DFT results

clean W(110), reaction [C5H14NSi]* + HfCp(OMe)3 → OMe* + [C5H14NSi]Hf(C5H5)(OMe)2* (HfCp(OMe)3 = (cyclopentadienyl)trimethoxohafnium) at a full inhibitor layer of (dimethylamino)trimethylsilane (bound by SiMe3(NMe2) → SiC5H14N* + ½ H2; 2.0 per nm²), 1.48 nm² supercell, gas pressure 10 Pa / transition-state theory on rev-vdW-DF2//r2SCAN+rVV10 (remark: not checked against measurements; with estimated vibrations) / log10 of the rate constant of the reaction from the adsorbed state in s⁻¹ (250 °C): -15.2
methylated amorphous SiO2 (a model of SiOCH), with 2.8 Si-CH3 and 1.4 OH per nm², reaction O-[C4H12NSi]* + HfCl4 → O-HfCl3* + [C4H12NSi]Cl at a full inhibitor layer of bis(dimethylamino)dimethylsilane (bound by SiMe2(NMe2)2 + H* → SiC4H12N* + C2H7N; 0.7 per nm²), 1.45 nm² cell, gas at 10 Pa / transition-state theory on HSE06-D3(BJ)//r2SCAN+rVV10 (remark: not checked against measurements; one patch of a glass that a learned potential made; the slab may have a lower form; with estimated vibrations) / log10 of the rate constant of the reaction from the adsorbed state in s⁻¹ (250 °C): -5.9
OH/NH-covered β-Si₃N₄(0001), with 6.0 OH nm⁻² and 6.0 NH nm⁻², reaction O-H* + Ru(chd)(CO)3 → O-Ru(CO)3(chd·H)* (Ru(chd)(CO)3 = tricarbonyl(1,3-cyclohexadiene)ruthenium), 1.50 nm² supercell, gas pressure 10 Pa / transition-state theory on ωB97M-V//r2SCAN+rVV10 (remark: r2SCAN+rVV10 missed its lab check on sticking probabilities; a lower path may exist; the slab has a lower form; with estimated vibrations) / log10 of the rate constant of the reaction from the adsorbed state in s⁻¹ (250 °C): 1.6
clean Mo(110), reaction [C5H7O2]* + Ru(tmm)(CO)3 → [C5H7O2]Ru(tmm)(CO)2* + CO (Ru(tmm)(CO)3 = tricarbonyl(trimethylenemethane)ruthenium) at a full inhibitor layer of acetylacetone (enol) (bound by Hacac → C5H7O2* + ½ H2; 3.3 per nm²), 1.54 nm² supercell, gas pressure 10 Pa / transition-state theory on rev-vdW-DF2//r2SCAN+rVV10 (remark: not checked against measurements; a higher saddle may lie on the way; an unconfirmed saddle; with estimated vibrations) / log10 of the rate constant of the reaction from the adsorbed state in s⁻¹ (250 °C): -16.0
clean Ru(0001), reaction HfCl4 → HfCl3* + Cl* at a full inhibitor layer of HCOOH (bound by HCOOH → CHO2* + ½ H2; 7.6 per nm²), less one molecule per cell,, 1.57 nm² supercell, gas pressure 10 Pa / transition-state theory on optB88-vdW//r2SCAN+rVV10 (remark: not checked against measurements; a lower path may exist; from a constrained structure, not a true saddle; the inhibitors move aside, over an unknown barrier; the top may be a constrained point on the way into the layer; with estimated vibrations) / log10 of the rate constant of the reaction from the adsorbed state in s⁻¹ (250 °C): -3.5
OH-terminated amorphous HfO₂ (6.7 OH nm⁻²), reaction MoO2Br2 → MoO2Br* + Br*, 1.19 nm² supercell, gas pressure 10 Pa / transition-state theory on HSE06-D3(BJ)//r2SCAN+rVV10 (remark: r2SCAN+rVV10 missed its lab check on sticking probabilities; a lower path may exist; one patch of a glass that a learned potential made; other bonds change too; the saddle may be that of another motion; with estimated vibrations) / log10 of the rate constant of the reaction from the adsorbed state in s⁻¹ (250 °C): 9.1
clean TiN (100) facet, reaction Mo(PhEt)2 → Mo(PhEt)* + PhEt* (Mo(PhEt)2 = bis(ethylbenzene)molybdenum) at a full inhibitor layer of aniline (bound by aniline → C6H6N* + ½ H2; 4.5 per nm²), 1.78 nm² supercell, gas pressure 10 Pa / transition-state theory on optB88-vdW//r2SCAN+rVV10 (remark: not checked against measurements; a surface atom is drawn up, over an unknown barrier; from a constrained structure, not a true saddle; its electronic state is in doubt; with estimated vibrations) / log10 of the rate constant of the reaction from the adsorbed state in s⁻¹ (250 °C): -39.7
OH-terminated amorphous Ta₂O₅ (4.7 OH nm⁻²), reaction Ru(tmm)(CO)3 → Ru(tmm)(CO)2* + CO (Ru(tmm)(CO)3 = tricarbonyl(trimethylenemethane)ruthenium) at a full inhibitor layer of ethanol (bound by EtOH + OH* → C2H5O* + H2O; 4.7 per nm²), 1.27 nm² supercell, gas pressure 10 Pa / transition-state theory on optB88-vdW//r2SCAN+rVV10 (remark: not checked against measurements; a surface atom is drawn up, over an unknown barrier; from a constrained structure, not a true saddle; one patch of a glass that a learned potential made; the slab has a lower form; with estimated vibrations) / log10 of the rate constant of the reaction from the adsorbed state in s⁻¹ (250 °C): -20.8
clean Cu(111), reaction HfCp(NMe2)3 → Hf(C5H5)(NMe2)2* + NMe2* (HfCp(NMe2)3 = (cyclopentadienyl)tris(dimethylamido)hafnium) at a full inhibitor layer of 2,2,6,6-tetramethyl-3,5-heptanedione (enol) (bound by Hthd → C11H19O2* + ½ H2; 1.3 per nm²), 1.48 nm² supercell, gas pressure 10 Pa / transition-state theory on optB88-vdW//r2SCAN+rVV10 (remark: not checked against measurements; an unconfirmed saddle; the inhibitors move aside, over an unknown barrier; with estimated vibrations) / log10 of the rate constant of the reaction from the adsorbed state in s⁻¹ (250 °C): -11.2
amorphous Al2O3 with 7.2 OH per nm², reaction Ru(tmm)(CO)3 → Ru(tmm)(CO)2* + CO (Ru(tmm)(CO)3 = tricarbonyl(trimethylenemethane)ruthenium) at a full inhibitor layer of acetic acid (bound by AcOH + OH* → C2H3O2* + H2O; 5.4 per nm²), 1.11 nm² cell, gas at 10 Pa / transition-state theory on optB88-vdW//r2SCAN+rVV10 (remark: not checked against measurements; a higher saddle may lie on the way; a surface atom is drawn up, over an unknown barrier; an unconfirmed saddle; one patch of a glass that a learned potential made; the reference layer relaxed to a lower form; the slab has a lower form; with estimated vibrations) / log10 of the rate constant of the reaction from the adsorbed state in s⁻¹ (250 °C): -15.2
m-ZrO₂(1̄11) hydroxylated with 4.5 bridging OH nm⁻², reaction C6H11* + H2 → C6H12 + H* at a full inhibitor layer of 3-hexyne (bound by hexyne + H* → C6H11*; 3.0 per nm²), 1.33 nm² supercell, gas pressure 10 Pa / transition-state theory on optB88-vdW//r2SCAN+rVV10 (remark: r2SCAN+rVV10 missed its lab check on layers' densities and losses; the adsorbed and transition states count from slightly different forms of the surface; the reference surface relaxed to a lower form; with estimated vibrations) / log10 of the rate constant of the reaction from the adsorbed state in s⁻¹ (250 °C): -14.6
OH-terminated amorphous InGaZnO₄ (6.9 OH nm⁻²), reaction MoO2Cl2 → MoO2Cl* + Cl* at a full inhibitor layer of aniline (bound by aniline + OH* → C6H6N* + H2O; 4.3 per nm²), 1.16 nm² supercell, gas pressure 10 Pa / transition-state theory on optB88-vdW//r2SCAN+rVV10 (remark: not checked against measurements; an unconfirmed saddle; one patch of a glass that a learned potential made; the slab has a lower form; with estimated vibrations) / log10 of the rate constant of the reaction from the adsorbed state in s⁻¹ (400 °C): 7.2
OH-terminated amorphous TiO₂ (4.1 OH nm⁻²), reaction Mo(MeCp)(CO)2(NO) → Mo(MeCp)(CO)(NO)* + CO (Mo(MeCp)(CO)2(NO) = dicarbonyl(methylcyclopentadienyl)(nitrosyl)molybdenum), 1.46 nm² supercell, gas pressure 10 Pa / transition-state theory on optB88-vdW//r2SCAN+rVV10 (remark: r2SCAN+rVV10 missed its lab check on sticking probabilities; one patch of a glass that a learned potential made; with estimated vibrations) / log10 of the rate constant of the reaction from the adsorbed state in s⁻¹ (250 °C): -1.6
amorphous MoO3 with 4.1 OH per nm² (a model of molybdenum's native oxide), reaction Hf(NMe2)4 → Hf(NMe2)3* + NMe2* (Hf(NMe2)4 = tetrakis(dimethylamido)hafnium), 1.46 nm² cell, gas at 10 Pa / transition-state theory on optB88-vdW//r2SCAN+rVV10 (remark: r2SCAN+rVV10 missed its lab check on sticking probabilities; an electron probably moves on adsorption; from a constrained structure, not a true saddle; one patch of a glass that a learned potential made; with estimated vibrations) / log10 of the rate constant of the reaction from the adsorbed state in s⁻¹ (250 °C): 4.2
amorphous Si2N2O with 1.7 NH2, 3.4 OH and 3.4 NH per nm², reaction N-H* + AsH3 → N-AsH2* + H2, 1.18 nm² cell, gas at 10 Pa / transition-state theory on optB88-vdW//r2SCAN+rVV10 (remark: r2SCAN+rVV10 missed its lab check on sticking probabilities; its edge-sharing tetrahedra may be unusually reactive; one patch of a glass that a learned potential made; the slab has a lower form; with estimated vibrations) / log10 of the rate constant of the reaction from the adsorbed state in s⁻¹ (250 °C): -8.6
Si(100)-(2×1), with one H on each dimer atom, reaction SiCl4 → SiCl3* + Cl* (opening one of the surface's Si-Si bonds), 1.18 nm² cell, gas at 10 Pa / transition-state theory on ωB97M-V//r2SCAN+rVV10 (remark: r2SCAN+rVV10 missed its lab check on sticking probabilities; other bonds change too; with estimated vibrations) / log10 of the rate constant of the reaction from the adsorbed state in s⁻¹ (250 °C): -10.5
bare TiSi₂ (C54) (001), reaction [C2H3O2]* + Hf(NMe2)4 → NMe2* + [C2H3O2]Hf(NMe2)3* (Hf(NMe2)4 = tetrakis(dimethylamido)hafnium) at a full inhibitor layer of acetic acid (bound by AcOH → C2H3O2* + H*; 3.2 per nm²), less one molecule per cell,, 1.57 nm² supercell, gas pressure 10 Pa / transition-state theory on rev-vdW-DF2//r2SCAN+rVV10 (remark: not checked against measurements; an unconfirmed saddle; the slab has a lower form; with estimated vibrations) / log10 of the rate constant of the reaction from the adsorbed state in s⁻¹ (250 °C): -0.9
H-covered Si₀.₅Ge₀.₅(100)-(2×1) in which both atoms of every dimer carry one H each, reaction PCl3 → PCl2* + Cl* (opening one of the surface's Si-Ge bonds), 1.22 nm² supercell, gas pressure 10 Pa / transition-state theory on rev-vdW-DF2//r2SCAN+rVV10 (remark: this method missed its lab check on sticking probabilities; a lower path may exist; one random arrangement of the alloy; with estimated vibrations) / log10 of the rate constant of the reaction from the adsorbed state in s⁻¹ (250 °C): -0.7
Cu₂O(100) with 5.6×10¹⁴ cm⁻² bridging OH (copper native oxide model), reaction O-[C6H11]* + HfCl4 → O-HfCl3* + [C6H11]Cl at a full inhibitor layer of 3-hexyne (bound by hexyne + H* → C6H11*; 2.8 per nm²), less one molecule per cell,, 1.43 nm² supercell, gas pressure 10 Pa / transition-state theory on HSE06-D3(BJ)//r2SCAN+rVV10 (remark: not checked against measurements; a higher saddle may lie on the way; a surface atom is drawn up, over an unknown barrier; an unconfirmed saddle; other bonds change too; with estimated vibrations) / log10 of the rate constant of the reaction from the adsorbed state in s⁻¹ (250 °C): -23.4
clean Co(0001), reaction MoOCl4 → MoCl4* + O*, 0.84 nm² supercell, gas pressure 10 Pa / transition-state theory on rev-vdW-DF2//r2SCAN+rVV10 (remark: this method missed its lab check on sticking probabilities; other bonds change too; the adsorbed molecule has a nearly broken bond; the path was followed in a higher electronic state; with estimated vibrations) / log10 of the rate constant of the reaction from the adsorbed state in s⁻¹ (250 °C): 5.8
bare Pt(111), reaction Mo(cht)(CO)3 → Mo(cht)(CO)2* + CO* (Mo(cht)(CO)3 = tricarbonyl(cycloheptatriene)molybdenum), 1.07 nm² cell, gas at 10 Pa / transition-state theory on rev-vdW-DF2//r2SCAN+rVV10 (remark: this method missed its lab check on sticking probabilities; a lower, reacted state exists; crowded by its periodic images; its electronic state is in doubt; the adsorbed molecule has a nearly broken bond) / log10 of the rate constant of the reaction from the adsorbed state in s⁻¹ (250 °C): 7.9
bare NiAl(110), reaction Hf(NMe2)4 → Hf(NMe2)3* + NMe2* (Hf(NMe2)4 = tetrakis(dimethylamido)hafnium), 0.92 nm² cell, gas at 10 Pa / transition-state theory on optB88-vdW//r2SCAN+rVV10 (remark: r2SCAN+rVV10 missed its lab check on sticking probabilities; crowded by its periodic images; the saddle may be that of another motion) / log10 of the rate constant of the reaction from the adsorbed state in s⁻¹ (250 °C): 5.6